r²SCAN+rVV10 predicts that the etch step *MoCl2 + *Cl → MoCl3(g) (the Mo is an adatom, and takes Cl from the terrace) on Mo(110) at a terrace loading of 0.9 Cl/nm² (1.12 nm² cell) (remark: other bonds change too) has a Bader charge of the reacting Cl atom at the transition state of -0.64 e.